Calculated properties

At the HSE06-D3(BJ)//r²SCAN+rVV10 level, the reaction [C6H5N]H* + Ru(EtCp)2 → [C6H5N]Ru(EtCp)* + EtCpH (Ru(EtCp)2 = bis(ethylcyclopentadienyl)ruthenium) at a full inhibitor layer of aniline (bound by aniline + OH* → C6H6N* + H2O; 2.7 per nm²), less one molecule per cell, on amorphous TiO2 with 4.1 OH per nm² (1.46 nm² cell) (remark: not checked against measurements; one patch of a glass that a learned potential made) shows a reaction energy with the products still adsorbed, referenced to the separated reactants of 0.47 eV. According to r²SCAN + Landauer transport, bcc Mo bicrystal containing interstitial H at an asymmetric Σ75 boundary, (3 -4 0)∥(2 -11 10), misoriented by 52.2° (site ranked 66 of 210 from the most stable by a learned potential, 0.67 solute atoms per nm²) (remark: this method missed its lab check on pure metals' clean boundaries) has a segregation-induced change in GB specific resistance of 0.015 fΩ m², a specific resistance of 0.960 fΩ m², a mean probability of electron backscattering into the (3 -4 0) grain for incidence from that grain of 53.4 %, a mean probability of electron backscattering into the (2 -11 10) grain for incidence from that grain of 52.7 % and a Landauer conductance divided by cross-sectional area of 0.5529 ×10¹⁵ S/m². According to r²SCAN+rVV10, the band of the bend of NH bonded to two Si (the higher in wavenumber of 2 such; one mode per cell) at the reacting site before the step N-H* + SiMe3Cl → N-SiMe2Cl* + CH4 on (0001) surface of β-Si₃N₄ bearing 6.0 NH₂ and 6.0 NH per square nanometer (1.5 nm² cell) (remark: such values missed their lab check in r2SCAN+rVV10) has a band position (harmonic approximation) of 1213 cm-1 and a vibrational wavenumber in the harmonic approximation with hydrogen exchanged for deuterium of 1017 cm-1. At the r²SCAN on r²SCAN+rVV10 geometries level, an O atom (bonded to H, and to Ti of the surface) of intact adsorbed OH on TiN(111), with a full layer of O in the places of the next N, and H on one O in three (coverage 1.08 per nm²) (remark: an idealized termination; at best metastable, as a reacted form is lower; a bond of the surface opens) shows a ground-state Bader charge of O of -1.22 e, a Q_Bader of O (final state, incl. core-hole charge) of -0.82 e and a Bader electrons gained by the adsorbate upon core-hole creation (overestimates the charge transfer) of 0.58. At the HSE06-D3(BJ)//r²SCAN+rVV10 level, the reaction H* + H* → H2(g) (recombinative desorption) at neighbouring atoms of two dimers in one row (Ge-H and Ge-H) on Si₀.₅Ge₀.₅(001)-2×1 with H surface coverage, in-plane lattice constant fixed to that of Si (ε = −2.0%) (2.36 nm² cell) (remark: not checked against measurements; one random arrangement of the alloy) shows an energy change of reaction, final state = separated products of 1.81 eV, a reaction energy, final state = products on the surface before desorption of 1.74 eV and a desorption energy of the gas-phase product of 0.08 eV. According to r2SCAN, a Cl_As center in cubic boron monoarsenide (F-43m, No. 216) (remark: this charge state isn't settled) has a distance between Cl and its nearest neighbor B in the 0 charge state of 1.96 angstrom and a displacement of Cl from the lattice site in charge state 0 of 0.36 angstrom. At the r2SCAN level, C on Si's site next to interstitial K in α-quartz SiO2 (P3221) (charge 0, C1 symmetry) shows a shortest C–O bond length at the defect of 1.323 angstrom and a total magnetic moment (spin contribution) of 1 μ_B. According to HSE06 on r²SCAN geometries, a Zn atom (neighbours O at 1.96, 1.96 and 2.04 Å; H at 1.63 Å; nearest metal Zn at 2.96 Å; 1.63 Å from the defect) at interstitial H (charge -1; as H on metal; nearest metals Zn at 1.6 Å, Zn at 1.7 Å, In at 3.2 Å, In at 3.2 Å and Ga at 3.3 Å) in InGaZnO₄ with an amorphous structure (remark: such values missed their lab check; a learned potential made the glass; usually not the lowest form at this charge; the sign means little, as η is near 1) has a QCC C_Q for Zn-67 of 14.3 MHz and a η (EFG) of 0.86.